cubic Pd7Cd (Fm-3m); LDA (remark: doubtful); density of states N(E) averaged over approximately EF ± 0.2 eV: 1.412 states/eV per atom
W3Si2 (P4/mbm); PET-OMat-S (machine-learned potential); mean atomic volume: 14.6 A^3/atom
trigonal PbMoF6 (P312), -1.5% uniaxial strain along [0001]; CHGNet 0.3.0 (machine-learned potential); E_strain: 0.254 meV atom⁻¹; stress along the uniaxial loading direction (positive for tension): -0.303 GPa
orthorhombic K2PdSe2 (Cmc21); PBEsol; mean atomic volume: 27.3 A^3/atom
tetragonal CdSn2Te3 (I4/mmm); TPSS; density of states N(E) averaged over approximately EF ± 0.2 eV: 0.180 states/eV per atom
orthorhombic CeCuHf2N4 (Cmcm), +1.6% biaxial strain in the (001) plane; PBEsol; density of states N(E) averaged over approximately EF ± 0.4 eV: 0.928 states/eV per atom; degree of spin polarisation around EF: 42.23 %; maximum site-projected spin moment: 0.389 Bohr magnetons; E_strain: 9.432 meV atom⁻¹; average in-plane stress (tensile positive): 7.603 GPa
tetragonal Sc4YN5 (I4/m); r²SCAN; hole effective mass mh* harmonically averaged over directions: 0.357 m_e
InGa6P4Sb3 (Cm), +0.5% uniaxial strain along [010]; r²SCAN; maximum distance from P to its first-shell neighbors: 2.565 Å; mean transverse normal strain: -0.103 %
trigonal BeZn5S5Se (P3m1); PBEsol; density ρ: 4.205 g/cc; mean nearest-neighbour (NN) spacing: 2.276 Å; lattice parameter a: 3.757 Å; unit-cell edge length c: 18.59 Å; mean distance between the beryllium site and the 4 closest atoms: 2.213 Å
tetragonal Zr4TaC5 (I4/m); r²SCAN+SOC; mean atomic volume: 12.6 A^3/atom
rhombohedral CsVCl6 (R-3m); HISS; average electron effective mass: 1.64 m_e
tetragonal CoPt2 (I4/mmm), +2% biaxial strain in the (001) plane; MACE-MPA-0 (machine-learned potential); E_strain: 10.64 meV atom⁻¹; average in-plane stress (tensile positive): 5.610 GPa